r²SCAN ΔSCF on r²SCAN+rVV10 geometries run on clean (-111) face of ZrO2 in the monoclinic phase, surface Zr atom (bonded to 6 O, and to N of the adsorbate; 1.3 Å below the adsorbate-free surface's top heavy atom) beside intact adsorbed SiH2(NEt2)2, coverage 0.75 per nm² (remark: its lab check passed, but had no case like this; its calibration, in a metal, may not carry over; less sure for a transition metal in a compound) finished: binding energy Eb of the zirconium 3d5/2 level with respect to the vacuum level of the surface without adsorbates (calibrated to one measured line) = 186.88 eV